Simulation summary

When Ag self-diffusion along the Σ5 (310)[001] symmetric tilt grain boundary in fcc Ag is calculated with RPBE (remark: the same calculation in r2SCAN missed its lab check), the E_m(V_Ag) along [001] is 0.28 eV, the E_m(V_Ag) along [1-30] is 0.37 eV, the Ag self-interstitial migration energy along [001] is 0.16 eV and the Ag self-interstitial migration energy along [1-30] is 0.35 eV.
We ran r2SCAN on SiO2 (P3_121, no. 152) (α-quartz type, uniaxial deformation normal to (10-10), no lateral cell relaxation) and found that its minimum acoustic wave modulus ρv_min² (36% strain in tension) is 12.8 GPa.